DFT results

r2SCAN meta-GGA predicts that the (10-11) surface of Nb2V3Mo2 (R-3m) (3.7 Å film) has a mean NN distance of 2.402 Å, a slab thickness between the outermost nuclei of 2.644 Å and a minimum interatomic distance of 2.354 Å. OFR2 gives a substitutional germanium impurity at the aluminum site in AlAg7 (P4/mmm, #123) (1 in 4) a mean density of states in a window of roughly ±0.4 eV centred on EF of 0.295 states/eV per atom. BLYP+D3 gives a neutral Ba vacancy (12-fold site) in Ba3SnO (Imma) (30-atom cell) a calculated E_LUMO − E_HOMO of 0.000 eV. PBEsol+DMFT gives a substitutional tellurium impurity at the phosphorus site in CoCrP (Pnma, #62) (1 in 8) a largest lasting magnetic moment of any d shell in the paramagnetic regime of 1.851 μ_B and a maximum equal-time d-shell moment of 2.624 μ_B. optB88-vdW gives Cu2YLaS2Te2 (Pc, #7) an average electron effective mass of 0.34 m₀. HSE06 hybrid DFT predicts that CoFeSi (Pnma, #62) has a mean density of states in a window of roughly ±0.4 eV centred on EF of 0.257 states/eV per atom, a spin polarization near the Fermi level of -19.85 % and a max. atomic spin moment ms of 3.017 μ_B. r²SCAN+SOC gives Zr4Hf3CN6 (P1, #1) a mean density of states in a window of roughly ±0.4 eV centred on EF of 0.286 states/eV per atom. MS0 predicts that AlB2-type titanium diboride has a mean density of states in a window of roughly ±0.4 eV centred on EF of 0.139 states/eV per atom.